{"compound": "NH₂/NH-terminated β-Si₃N₄(0001) (6.0 NH₂ nm⁻², 6.0 NH nm⁻²)", "system": "band of the Mo-N stretch of N bonded to Mo and Si (mixed with the twist of NH2 bonded to two Si; one mode per cell) at the reacting site after the step N-H* + MoCl5 → N-MoCl4* + HCl, slab model with a cell area of 1.5 nm²", "method": "r2SCAN+rVV10", "remark": "such values missed their lab check in r2SCAN+rVV10; the product may have lower forms", "harmonic normal-mode frequency [cm-1]": 1087}